Calculated properties

Task: estimate the r²SCAN result for Ba3SrO4 [R-3m].
Answer: formation energy -2.80 eV/atom

Q: What does r²SCAN+rVV10 give for triclinic AlF2H [P-1]?
A: The density is 2.78 g/cm³, the energy above competing phases is 31 meV/atom and the cohesive energy is 4.56 eV/atom.

Task: estimate the an independent-particle absorption spectrum (r²SCAN, shifted to HSE06's gap) result for Mg2Au3PaO6 [C2/m] (gap: HSE06, wavelength: 589, thickness: 500).
Answer: calculated height of the onset of absorption above the band gap 0.03 eV, refractive index at 589 nm 2.51 and birefringence at 589 nm 0.258

Q: What does r²SCAN+rVV10 give for a (010) slab of monoclinic BiClHgO2 [C2/c]?
A: The semilocal ionisation energy is 6.86 eV and the semilocal electron affinity is 4.63 eV.

Task: estimate the r²SCAN+rVV10 result for tetragonal Al10Cs3Ge2Sr2 [I4/mmm].
Answer: formation energy -0.22 eV/atom

Task: estimate the r²SCAN, with faces that a learned potential relaxed and DFT didn't result for trigonal F6PtTl2 [P-3m1].
Answer: formation energy of a 5 nm particle, from slabs that a learned potential relaxed and DFT didn't -1.828 eV per atom

Q: What does r²SCAN give for Si: the Si(001) surface with 1 C and 2 O added, structure b9dd57?
A: The energy from the start is -0.44 eV.

Task: estimate the PBEsol result for Ti3AlC2 [P63/mmc].
Answer: volume 12.4 Å³/atom